Calculated properties

| Crystal | System | Theory | EB of occupied level 1 (numbered from the HOMO, degenerate levels grouped) [eV] | EB of occupied level 2 (numbered from the HOMO, degenerate levels grouped) [eV] | EB of occupied level 3 (numbered from the HOMO, degenerate levels grouped) [eV] | EB of occupied level 4 (numbered from the HOMO, degenerate levels grouped) [eV] | EB of occupied level 5 (numbered from the HOMO, degenerate levels grouped) [eV] | EB of occupied level 6 (numbered from the HOMO, degenerate levels grouped) [eV] |
|---|---|---|---|---|---|---|---|---|
| gaseous BMe2(OtBu) | name: (tert-butoxy)dimethylborane | G0W0@ωB97X-D3(BJ)//ωB97X-D3(BJ) | 10.2 | 11.0 | 11.5 | 12.9 | 13.4 | 13.9 |